First-principles data

Mg2RuInGa2 in C2/m
functional: DFT-LDA
remark: doubtful: it includes the strain energy of another functional's geometry
mixing energy relative to Mg2RuGa3 and Mg2RuIn3 in the R-3m structure: 15.51 meV per atom